Computed values

PtSrO3 in P63mc, fixed SrNiO3 cell by hybrid DFT (HSE06) → calculated Eg (direct) 2.197 eV